transition-state theory on r2SCAN+rVV10 run on non-crystalline HfAl2O5, reaction Hf-O + H2 → Hf-H + H-O of one molecule with one Hf-O bond, for one 1.93 Å Hf–O bond chosen for its low-energy transition state, attacked Hf coordinated by 7 O, leaving O by 2 Hf, Hf–O–Hf angle 150° (remark: not checked against measurements; a learned potential made the glass; the search is unsure in glasses with a metal; rough, as the saddle's unstable mode wasn't resolved; the attacked bond doesn't fully break; no tunnelling or back reaction) finished: base-10 logarithm of the unimolecular rate constant in s⁻¹ for reaction of the pre-reactive complex at 400 °C = 6.2, log10 of the rate in s⁻¹, normalized per bond, at the equilibrium gas loading for 1 bar and 400 °C = -5.0, base-10 logarithm of the unimolecular rate constant in s⁻¹ for reaction of the pre-reactive complex at 900 °C = 8.7, log10 of the rate in s⁻¹, normalized per bond, at the equilibrium gas loading for 1 bar and 900 °C = -0.3
r2SCAN-D4/SMD//B3LYP-D4 run on attack of HF(aq) that breaks the Si–N bond of SiF3-NHSiF3 (a cluster representing silicon nitride), 3 additional explicit water molecules, 1 M etchant, associative mechanism (remark: this method missed its lab check; in ωB97M-V/SMD it lies below a neighboring minimum, so is no barrier from that side) finished: relative Gibbs energy of the third transition state (hydrogen transfer, 25 °C, separated reactants = 0) = -8.3 kJ/mol
r2SCAN+rVV10 run on a free-standing (001) film of 2 cation layers cut from α-PbO2-type (Pbcn) SnO2, indexed on a 4.7 × 5.7 × 5.2 Å cell, bare (remark: not checked against measurements; the film left that phase as it relaxed, and what it became depends on the search) finished: distance between cation planes 1 and 2, counting inward from the surface (average of top and bottom faces) = 2.517 Å
PBEsol ΔSCF on r2SCAN+rVV10 geometries run on clean Rh(111), Pt atom (in C8H13Pt; bonded to 7 C) of the adsorbed product of the step Pt(MeCp)Me3 → Pt(MeCp)Me2* + Me*, adsorption density 1.01 nm⁻² (remark: not checked against measurements; the product may have lower forms; a charge-transfer final state, so the main line may lie higher; about the mean of a spin-split line; less sure for a transition metal in a compound) finished: core-level Pt 4f7/2 binding-energy shift (relative to Pt bonded to 8 C in gaseous Pt(MeCp)Me3, after adding the adsorbate-free surface's work function) = -2.02 eV
DD-r2SCAN run on BN [No. 216], Cu replacing B, total spin moment of 3 μB in the +1 charge state and 2 μB in the 0 charge state (remark: such values missed their lab check) finished: E(q = +1, Req of q = 0) − E(q = +1, Req of q = +1) = 0.39 eV, HR factor, q = +1, starting at the q = 0 geometry = 4.5, effective vibrational energy ħΩ of the charge +1 state along the +1/0 configuration coordinate = 65 meV, E(q = 0, Req of q = +1) − E(q = 0, Req of q = 0) = 0.40 eV, HR factor, q = 0, starting at the q = +1 geometry = 4.6, effective vibrational energy ħΩ of the charge 0 state along the +1/0 configuration coordinate = 69 meV
r2SCAN+rVV10 run on vacuum-separated Hf0.5Zr0.5O2 (111) slab containing 5 cation planes and constructed from the non-centrosymmetric orthorhombic structure (space group Pca2_1), c as polar axis, alternating Hf and Zr planes, positive face gaining 1 O²⁻ and negative face losing 1 O²⁻ per cell of 45 Å² (remark: not checked against measurements) finished: mean cation–O bond length for 4-coordinate O on the positively polarized surface = 2.17 Å, average Bader charge of 4-fold coordinated O on the positive polar surface = -1.34 e
r2SCAN+rVV10 run on Ruddlesden-Popper phase Sr4Zr3O10, film orientation: (001), biaxial strain: +2%, space group: P21/c, axes: ideal Ruddlesden-Popper cell with a ≤ b (remark: not checked against measurements; the Ruddlesden-Popper cell can't hold tilts that may lower it) finished: a-axis length = 4.189 Å, unit-cell edge length b = 4.189 Å, lattice constant c = 28.629 Å, volume per formula unit = 251.17 Å³, mean angle subtended at a shared anion by adjacent octahedral cations = 158.3 degrees, maximum deviation of the cell angles from 90° = 0.3 degrees
r2SCAN+rVV10 run on bare (001) surface of monoclinic HfO2, Cl atom (bonded to Hf) of intact adsorbed HfCl4, adsorption density 0.95 nm⁻² (remark: the surface is metastable, as it has a lower form; partly dissociated, with a bond stretched by over 18%; a bond of the surface opens) finished: Cl–Hf bond length = 2.35 Å, vertical distance above the highest heavy atom of the adsorbate-free surface = 3.7 Å
optB88-vdW on rev-vdW-DF2 geometries run on bare (110) surface of RuO2, ordered monolayer of C6H6O (R-OH → RO* + H*, R = phenyl, H* on a surface anion), 5.1 molecules/nm², 2 per cell (remark: not checked against measurements; r2SCAN+rVV10's magnetism here may be an artefact; noisy by about 0.05 eV) finished: Φ_bare = 5.75 eV
r²SCAN run on interfacial N-vacancy–H complex in the coherently strained Al0.25Ga0.75N/GaN(0001) heterostructure, 1.6 Å into the Al0.25Ga0.75N from interface 2, the N face, (000-1), of GaN against Al0.25Ga0.75N (remark: one site in one model; shallow levels aren't counted; the passivant doesn't stay bonded at the defect) finished: equilibrium charge state with EF = E_VBM of GaN = 2 e, stable charge state for the Fermi level at the GaN conduction band minimum = 0.00 e
r2SCAN+rVV10 run on non-crystalline GeS2, reaction S-S + H2O → S-OH + H-S of one molecule with one S-S bond, reacting bond 2.06 Å long, chosen for a low transition-state energy, attacked atom S bonded to 1 S and 1 Ge, leaving atom S bonded to 1 S and 1 Ge, angle 100° to the bond (remark: this method missed its lab check on reaction energies; a learned potential made the glass) finished: E(product) − E(empty glass) − E(free molecule) = 0.86 eV
PBE0-D3(BJ)//ωB97X-D3(BJ) run on gas-phase dissociative ionization e⁻ + Zr(tBu)(OMe)3 → Zr(tBu)(OMe)2⁺ + OCH3 + 2 e⁻ (remark: not checked against measurements) finished: thermodynamic threshold energy at 0 K = 10.25 eV
PBEsol ΔSCF on r2SCAN geometries run on cubic InP [No. 216], S replacing P next to Be replacing In, charge 0, atom: S with 1 Be at 2.36 Å and 3 In at 2.64 Å, part of the defect (remark: such values missed their lab check, which had only other elements; one k-point can split like atoms by about 0.3 eV) finished: S 2p binding energy minus that of sulfur substituting for phosphorus in charge state +1 = -0.26 eV
PBE0-D3(BJ)/SMD//B3LYP-D4 run on aqueous reaction Si(NH2)3(OSi(OH)3) + H3PO4 → Si(OH)(NH2)3 + Si(OH)3(OP(O)(OH)2), un-ionized molecules at 1 M in pure water, without explicit solvation (remark: checked against only a few measurements) finished: ΔrG(25 °C) = 16.6 kJ/mol
HSE06 (partly with r2SCAN force constants) + T-matrix and Boltzmann transport run on 4H-SiC [P63mc], interstitial As, 4H polytype, charge +5, no free-carrier scattering, 1e20 defects/cm³ (remark: the same calculation in r2SCAN missed its lab check on dopants that give free carriers; the defect's scattering is probably a little low; from a small supercell, whose images affect the defect strongly) finished: ⟨τph-def⁻¹⟩ at 2 THz (IFC perturbation only) = 0.12 ns⁻¹, ⟨τph-def⁻¹⟩ at 3 THz (IFC perturbation only) = 0.77 ns⁻¹, ⟨τph-def⁻¹⟩ at 4 THz (IFC perturbation only) = 3.1 ns⁻¹, ⟨τph-def⁻¹⟩ at 6 THz (IFC perturbation only) = 26 ns⁻¹, ⟨τph-def⁻¹⟩ at 8 THz (IFC perturbation only) = 180 ns⁻¹, ⟨τph-def⁻¹⟩ at 12 THz (IFC perturbation only) = 260 ns⁻¹
RPBE on rescaled r2SCAN geometries run on Ni3Si [No. 221], Cl trapped at a vacancy of Si, Cl neighboring 12 Ni, incl. Si vacancy formation, μ_Cl from Cl2(g), μ_Si from pure Si (remark: not checked against measurements) finished: solution energy without ZPE correction = 4.56 eV, E_sol incl. r2SCAN ZPE = 4.57 eV
HSE06 on r2SCAN+rVV10 geometries run on Nd-doped polar orthorhombic ZrO2 (Pca2₁) with Nd on 6.25% of cation sites and charge-compensating vacancies on 1.56% of O sites, (111)-oriented film at 0% epitaxial strain, biaxial, one Zr30Nd2O63 special quasirandom structure, uniform switching in which polar layers become spacers and vice versa (remark: not checked against measurements) finished: polarisation switching barrier = 32.2 meV per formula unit
HSE06 ΔSCF on r2SCAN+rVV10 geometries run on clean (111) surface of Cu2O, surface O atom (bonded to H and 3 Cu; 0.2 Å below the adsorbate-free surface's top heavy atom) beside intact adsorbed HCOOH, adsorption density 0.81 nm⁻² (remark: its lab check passed, but had no case like this; another termination may be more stable; the surface is metastable, as it has a lower form; partly dissociated, with a bond stretched by over 18%; includes a rearrangement of the slab) finished: BE(O 1s) relative to E_vac of the surface prior to adsorption (single-line experimental calibration) = 536.05 eV, O 1s BE shift from the substrate signal = 0.38 eV
rev-vdW-DF2 on r2SCAN+rVV10 geometries run on silicon-rich hydrogenated amorphous silicon nitride (SiN:H) with 13% H (modelled as Si52N56H16), reaction Si-H + NH3 → Si-NH2 + H2 of one molecule with one Si-H bond, at one 1.48 Å bond picked as typical, with the attacked Si bonded to H at 1.48, N at 1.75, N at 1.77 and Si at 2.41 Å, and the leaving H to 1 Si (remark: barely checked against measurements; the glass is a bond-switching model; other bonds change too; probably about 0.2 eV too low, to judge by coupled cluster on molecules; includes the molecule's move from another atom, where it may react more easily) finished: ΔE‡ relative to the molecule's lowest minimum beside the bond = 2.05 eV
optB88-vdW//rev-vdW-DF2 run on CCHC* dissociation into CHC* and C* on Si-terminated HfSi(210), cell axes b < c < a (remark: not checked against measurements; the surface itself rearranges) finished: ΔEr (each adsorbed species calculated separately) = 0.83 eV
HSE06 on r2SCAN geometries run on amorphous mixed oxide of indium, gallium and zinc in the atomic proportions 2:1:2, O atom (bonded to 2 In and 1 Ga; 3.29 Å from the defect) at interstitial H (charge +1; as a hydroxyl; nearest metals In at 2.6 Å, In at 2.7 Å, Ga at 2.7 Å, In at 2.8 Å and In at 3.0 Å) (remark: such values missed their lab check; a learned potential made the glass) finished: C_Q(¹⁷O) = 4.48 MHz
LAK on r2SCAN geometries run on amorphous mixed oxide of indium, gallium and zinc in the atomic proportions 1:1:2, Zn atom (bonded to 4 O; 3.86 Å from the defect) at an O vacancy holding one H (charge -1; as H on metal; the missing O was bonded to 2 In and 2 Zn; nearest metals Zn at 1.9 Å, In at 2.1 Å, Zn at 2.7 Å, In at 3.0 Å and Ga at 3.2 Å) (remark: such values missed their lab check; a learned potential made the glass; metals trap two of the electrons, and in HSE06 such forms are almost never as stable as charge +1) finished: ⁶⁷Zn quadrupole coupling C_Q (eQV_zz/h) = 43.8 MHz
r2SCAN+rVV10 run on ZrO2:(La,W) in the polar Pca2₁ phase, on 6.25% and 3.12% of cation sites respectively, no applied stress, one SQS realization with cell contents Zr29La2WO64 finished: average bond length lav of La = 2.377 Å
HSE run on B-Nb2O5 [C2/c], interstitial As (remark: a lower state may be missing; the host's gap is unsure; this method missed its lab check) finished: (3+/2+) CTL below the CBM = 0.49 eV, (2+/-) CTL below the CBM = 0.48 eV